Calculations on a Sr dopant on a Ba site in ordered BaMg₀.₅Zn₁.₅Si₂ (P4̄m2) (1 in 8) with HSE06 yield a ΔE_sub of 0.0 eV.
Calculations on an In dopant on a Ga site in GaMn₂Zn (P4/mmm) (1 in 8) with PBEsol yield a ΔE_sub of 1.0 eV.
With HSE06, we obtain for a Si dopant on a P site (8-fold site) in α-tungsten diphosphide (1 in 24) a ΔE_sub of 0.3 eV.
Calculations on a Mn dopant on a Cd site (site 3 of 4) in Cd₄Hg₃Te₇ (R3m) (1 in 12) with GAM (remark: doubtful: it includes the strain energy of another functional's geometry) yield a ΔE_sub of 0.1 eV.
With PET-OMAD-S+D3(BJ) (machine-learned potential), we obtain for a Bi dopant on a Si site (site 4 of 5) in CSi₄ (C2) (1 in 32) a ΔE_sub of 2.4 eV.
With GAM, we obtain for Sn substituting for As (site 1 of 3) in Ba2AuCu3As4 (C222) (1 in 12) (remark: doubtful: it includes the strain energy of another functional's geometry) a ΔE_sub of 0.1 eV.
With r2SCAN, we obtain for an I dopant on a S site (site 2 of 3) in wurtz-stannite copper zinc silicon sulfide (1 in 16) a ΔE_sub of 2.9 eV.
Calculations on Ag substituting for Rh in V6RhGa (Pm-3) (1 in 4) with TM (remark: doubtful: it includes the strain energy of another functional's geometry) yield a ΔE_sub of 2.6 eV.
With AM05, we obtain for a Sn dopant on a Te site in platinum ditelluride (PtTe₂) (P3̄m1) (1 in 18) (remark: doubtful: it includes the strain energy of another functional's geometry) a ΔE_sub of -0.3 eV.
With PBEsol, we obtain for a W dopant on a Hf site in C₂Hf₂N₃Ti₃ (R3̄m) (1 in 8) a ΔE_sub of 2.4 eV.
With AM05, we obtain for Hg substituting for Ga in RuCoGaGe (F-43m) (1 in 8) (remark: doubtful: it includes the strain energy of another functional's geometry) a ΔE_sub of 2.1 eV.
With LDA, we obtain for a Se dopant on a Te site in CsHgRbTe (F4̄3m) (1 in 8) (remark: doubtful: it includes the strain energy of another functional's geometry) a ΔE_sub of 0.0 eV.
With PBEsol, we obtain for La substituting for Nb in Nb2AlC MAX phase (P63/mmc) (1 in 16) a ΔE_sub of 3.0 eV.
With HSE06, we obtain for a Ca dopant on a Sr site (18-fold site) in Ag₉In₂Sr₃ (C2/m) (1 in 6) a ΔE_sub of 0.3 eV.
With LDA, we obtain for a Mo dopant on a Ta site in K₂O₆RuTa (Fm3̄m) (1 in 4) (remark: not the ground state; doubtful: it includes the strain energy of another functional's geometry) a ΔE_sub of 2.5 eV.
Calculations on an Al dopant on a Ge site (next to 1 Ge and 3 P) in AsGe₃P₂ (C2/m) (1 in 18) with rVV10 yield a ΔE_sub of -0.5 eV.